Computed values

With HISS, we obtain for an oxygen divacancy (V_{O}–V_{O}) in alpha-aluminium oxide (spin-polarized, total moment 0 μB at charge state +2 and 1 μB at charge state +1) (remark: such values missed their lab check) a vertical emission energy for radiative capture of an electron by the defect in charge state +2 of 3.80 eV, a Franck-Condon photoionization energy for electron release from charge +1 of 6.18 eV, an Eem^vert (h⁺ capture, initial q = +1) of 3.27 eV and an E_abs for hole photoemission to the valence band from q = +2 (vertical) of 5.65 eV. With ωB97M-V//ωB97X-D3(BJ), we obtain for the gas-phase ion-pair formation e⁻ + CoCp(CO)(NMe3) → CoCp(NMe3)⁻ (as loosely held pieces) + CO⁺ + e⁻ (remark: not checked against measurements; a ground state's spin is unsure) a thermodynamic threshold energy at 0 K of 15.84 eV.